interstitial Rh in amorphous GeSe₂, Fermi level at the middle of the band gap by r2SCAN meta-GGA (remark: not checked against measurements; a learned potential made the glass; the guest binds to a flaw of the glass in some cells; an electronic state is unsure) → most stable charge state 0.00 e
interstitial V in amorphous Si₃N₄, Fermi level at the middle of the band gap by DD-PBE0 on r2SCAN geometries (remark: not checked against measurements; a learned potential made the glass; no lower charge was tried; the guest binds to a flaw of the glass in some cells) → most stable charge state 0.00 e